Simulation summary

We ran RPBE ΔSCF on r²SCAN+rVV10 geometries on a W atom (bonded to 6 Cl, and to Ir of the surface) of intact adsorbed WCl6 on bare Ir(111) slab (adsorption density 0.98 nm⁻²) (remark: its lab check passed, but had no case like this; its calibration, in a metal, may not carry over; at best metastable, as a reacted form is lower; less sure for a transition metal in a compound) and found that its W 4f7/2 binding energy (referenced to the Fermi level, calibrated to one measured line) is 33.01 eV.

When a surface W atom (bonded to H and 10 W, and to Si of the adsorbate; 0.1 Å above the adsorbate-free surface's top heavy atom; one of 2 alike) beside the adsorbed product of the step SiH3(NiPr2) → SiH3* + NiPr2* on bare W(110) slab (adsorption density 0.88 nm⁻²) is calculated with r²SCAN ΔSCF on r²SCAN+rVV10 geometries (remark: its lab check passed, but had no case like this; the product may have lower forms), the W 4f7/2 binding energy (referenced to the Fermi level, calibrated to one measured line) is 31.10 eV, the ΔBE(W 4f7/2) vs. the substrate peak is -0.29 eV, the initial-state term of ΔEB(W 4f7/2) relative to the substrate line is -0.23 eV and the W 4f7/2 XPS shift due to final-state effects, measured from the substrate's own peak is -0.06 eV.

When a W atom (bonded to 6 Cl, and to O of the surface) of intact adsorbed WCl6 on amorphous HfO2 with 6.7 OH per nm² (coverage 0.84 per nm²) is calculated with HSE06 ΔSCF on r²SCAN+rVV10 geometries (remark: its lab check passed, but had no case like this; one small patch, and a learned potential made the glass; its calibration, in a metal, may not carry over; at best metastable, as a reacted form is lower; a bond of the surface opens; less sure, as electrons probably drifted into a level that the hole pulls down; less sure for a transition metal in a compound), the W 4f7/2 BE (vs. E_vac of the adsorbate-free surface, one-point calibration to experiment) is 40.34 eV.